Calculated properties

Y2CTe (space group P63/mmc), (10-11) surface by r2SCAN+rVV10 -> surface formation energy 1.18 J m⁻²